{"formula": "Y2PbO2", "sg": "I4/mmm, #139", "xc": "DFT (r2SCAN)", "average Bader volume of Pb [Å^3]": 46.5, "average Bader volume of Y [Å^3]": 14.9, "average Bader volume of O [Å^3]": 13.5}
{"formula": "Al8Co2Yb", "sg": "Pbam, #55", "xc": "DFT (r2SCAN)", "average Bader volume of Yb [Å^3]": 16.5, "average Bader volume of Co [Å^3]": 31.0, "average Bader volume of Al [Å^3]": 11.7}
{"formula": "Ag2Ac", "sg": "P6/mmm, #191", "xc": "DFT (r2SCAN)", "actinium electric field gradient (V_zz) [×10²¹ V/m²]": 6.02, "quadrupole asymmetry parameter for actinium": 0.00, "silver electric field gradient (V_zz) [×10²¹ V/m²]": 10.9, "quadrupole asymmetry parameter for silver": 0.00}
{"formula": "IrScF6", "sg": "R-3, #148", "xc": "DFT (r2SCAN)", "shortest Ir–F distance [Å]": 2.00, "shortest Sc–F distance [Å]": 2.02}
{"formula": "Ga4Pd3IrLa2", "sg": "P-4m2, #115", "xc": "DFT (r2SCAN)", "volume-normalised absorption cross-section of a small spherical particle in water over 400–700 nm [μm²/μm³]": 24, "volume-normalised absorption cross-section of a small spherical particle in water over 700–1350 nm [μm²/μm³]": 5.2}
{"formula": "Sr12P5N2", "sg": "C2/m, #12", "xc": "r2SCAN+rVV10", "magnetization [T]": 0.055, "DOS spin polarization at E_F [%]": 79}
{"formula": "SnAgSbS4", "sg": "Imma, #74", "xc": "DFT (r2SCAN)", "elastic constant C44 [GPa]": 20.0, "elastic constant C55 [GPa]": 25.8, "elastic constant C66 [GPa]": 9.4}
{"formula": "BiSn5In4", "sg": "P4/mmm, #123", "xc": "DFT (r2SCAN)", "N(E_F) including spin-orbit coupling [per eV per atom]": 0.46}
{"formula": "RuSr3NaO6", "sg": "R-3c, #167", "xc": "DFT (r2SCAN)", "conduction-band effective mass parallel to the ab plane [m_e]": 8.7, "effective mass of electrons along the crystallographic c axis [m_e]": 11}
{"formula": "C7H10AgClN2O4", "sg": "P-1, #2", "xc": "r2SCAN+rVV10 shifted to the HSE06 gap", "zero-frequency electronic refractive index": 1.74, "ion-clamped dielectric constant": 3.02, "n(589 nm)": 1.77, "static electronic birefringence": 0.176, "589 nm birefringence": 0.194, "Abbe no.": 33}
{"formula": "NbPt5", "sg": "Cmmm", "xc": "DFT (r2SCAN)", "V/N [Å^3/atom]": 15.6}
{"formula": "SnPuNa2Te4", "sg": "P2/m, #10", "xc": "r2SCAN+rVV10", "resistivity × MFP, worst axis [×10⁻¹⁶ Ω m²]": 104, "charge-current spin polarization P_j [%]": -7}
{"formula": "Mg2NiAu4", "sg": "I4/mmm", "xc": "DFT (r2SCAN)", "electron occupation of the 3d subshell per nickel atom": 9.0, "mean energy of the filled nickel 3d states measured from the Fermi level [eV]": -1.33, "electron occupation of the 5d subshell per gold atom": 9.8, "mean energy of the filled gold 5d states measured from the Fermi level [eV]": -4.96}
{"formula": "ZnNi2CoN", "sg": "P4/mmm, #123", "xc": "DFT (r2SCAN)", "V/N [Å^3/atom]": 10.4}
{"formula": "MoBiYO6", "sg": "P-31c, #163", "xc": "DFT (r2SCAN)", "conduction-band effective mass [m_e]": 0.86}
{"formula": "TiAlTlO4", "sg": "Imm2, #44", "xc": "DFT (r2SCAN)", "aluminum electric field gradient (V_zz) [×10²¹ V/m²]": -2.13, "quadrupole asymmetry parameter for aluminum": 0.42, "Al quadrupolar coupling magnitude [MHz]": 7.54, "highest ν_NQR(Al) [MHz]": 2.19, "titanium electric field gradient (V_zz) [×10²¹ V/m²]": -1.67, "quadrupole asymmetry parameter for titanium": 0.77}
{"formula": "ReO2Cl3", "sg": "Pnnm", "xc": "r2SCAN+rVV10", "shortest Re–O distance [Å]": 1.68, "shortest Re–Cl distance [Å]": 2.27}
{"formula": "VCl4", "sg": "P-1, #2", "xc": "r2SCAN+U+rVV10", "first-order pressure coefficient of the electronic gap [meV/GPa]": -97.7, "calculated derivative of the band gap with respect to ln V [eV]": 0.84, "calculated volume deformation potential of the minimum direct band gap [eV]": 0.69, "relative change in magnetic moment per unit volumetric strain, (dM/M)/(dV/V)": 0.00, "K [GPa]": 8.6}
{"formula": "NiBaLiF6", "sg": "Cc, #9", "xc": "r2SCAN+U", "calculated minimum vertical gap between the valence and conduction bands [eV]": 1.40}
{"formula": "ZnIrZr2", "sg": "Amm2, #38", "xc": "DFT (r2SCAN)", "real part ε_1 of the complex permittivity for 633 nm light": -3.5, "imaginary part of the dielectric function at 633 nm": 21}
{"formula": "ScNp3U2P6", "sg": "C2/m, #12", "xc": "DFT (r2SCAN)", "net magnetic moment μ [μB per atom]": 1.42}
{"formula": "RhRu3V4", "sg": "P4/mmm, #123", "xc": "DFT (r2SCAN)", "V/N [Å^3/atom]": 13.6}
{"formula": "Pb2Cs3Br3Cl4", "sg": "Immm, #71", "xc": "r2SCAN+rVV10 shifted to the HSE06 gap", "zero-frequency electronic refractive index": 1.90, "ion-clamped dielectric constant": 3.59, "n(589 nm)": 2.00, "static electronic birefringence": 0.094, "589 nm birefringence": 0.159, "Abbe no.": 9.0}
{"formula": "Ag3SbS4", "sg": "Pmn21, #31", "xc": "DFT (r2SCAN)", "average Bader charge of Ag [e]": 0.46, "average Bader charge of Sb [e]": 1.61, "average Bader charge of S [e]": -0.74}